r2SCAN+D3(BJ) gives AlAu2MgCa (space group F222) an average DOS within approximately ±0.4 eV of the Fermi level of 0.442 states/eV per atom.

HSE06 gives MoNb5N6 (space group P-62m) an average DOS within approximately ±0.4 eV of the Fermi level of 0.137 states/eV per atom.

HSE03 predicts that V6Mo3Al2Zn (space group Immm) has an average DOS within approximately ±0.4 eV of the Fermi level of 0.769 states/eV per atom.

LDA predicts that MoVTa10 (space group I4/mmm) has an average DOS within approximately ±0.4 eV of the Fermi level of 1.291 states/eV per atom.

GGA-PBEsol gives Ir2AgAuSn8 (space group I4/mmm) (+4.5% shear strain between [001] and [100]) an average DOS within approximately ±0.4 eV of the Fermi level of 0.431 states/eV per atom, an E(ε) − E(0) of 3.316 meV/atom and a shear stress τ of 1.019 GPa.

r²SCAN gives Co6Ru2FeLa3 (space group C2/m) an average DOS within approximately ±0.4 eV of the Fermi level of 0.796 states/eV per atom, a DOS spin polarization near EF of -37.89 %, a highest Γ-point phonon frequency of the simulation cell of 269.3 cm^-1, a largest single-site spin moment (m_max) of 2.844 μ_B and an energy of mixing ΔE_mix (reference states: LaRuCo2 and LaFeCo2, both in space group R-3m) of -0.348 meV/atom.

GGA-PBEsol gives C54 TiSi2 (space group Fddd) an average DOS within approximately ±0.4 eV of the Fermi level of 0.365 states/eV per atom.

rMS-RPBEl predicts that CrVB (space group Ima2) has an average DOS within approximately ±0.4 eV of the Fermi level of 0.632 states/eV per atom.

GGA-PBEsol predicts that GaMoNbTi (space group Cmm2) (remark: doubtful: it relaxed to a cell whose proportions differ from the given one's by over 8%) has an average DOS within approximately ±0.4 eV of the Fermi level of 0.522 states/eV per atom.

r²SCAN gives ZnCaGe (space group Cmcm) an average DOS within approximately ±0.4 eV of the Fermi level of 0.229 states/eV per atom and a highest Γ-point phonon frequency of the simulation cell of 240.8 cm^-1.

rVV10 gives Sn2FeNi9 (space group Immm) an average DOS within approximately ±0.4 eV of the Fermi level of 1.105 states/eV per atom, a DOS spin polarization near EF of -20.63 % and a largest single-site spin moment (m_max) of 2.737 μ_B.

SOGGA gives MoSi2-type Ti2Zn (space group I4/mmm) an average DOS within approximately ±0.4 eV of the Fermi level of 0.913 states/eV per atom.

GGA-PBEsol predicts that Y6P3TeS2 (space group C2/m) (+2.25% shear strain between [100] and [010]) has an average DOS within approximately ±0.4 eV of the Fermi level of 0.331 states/eV per atom, an E(ε) − E(0) of 2.130 meV/atom and a shear stress τ of 1.339 GPa.

LDA gives Nb3CN2 (space group Ima2) an average DOS within approximately ±0.4 eV of the Fermi level of 0.288 states/eV per atom.

PBEsol+D3(BJ) predicts that Ca4TeSBr2 (space group P2/m) has an average DOS within approximately ±0.4 eV of the Fermi level of 0.497 states/eV per atom.

HISS gives HfTaGe (space group P4/nmm) an average DOS within approximately ±0.4 eV of the Fermi level of 0.289 states/eV per atom.